According to PBEsol ΔSCF on r2SCAN+rVV10 geometries, a surface Ga atom (bonded to 3 O, and to Cl of the adsorbate; level with the adsorbate-free surface's top heavy atom) beside intact adsorbed MoO2Cl2 on pristine β-Ga2O3(010) (at a coverage of 0.73/nm²) (remark: its lab check passed, but had no case like this; the surface is metastable, as it has a lower form; at best metastable, as a reacted form is lower) has a Ga 2p3/2 relative binding energy (substrate line set to zero) of 0.08 eV.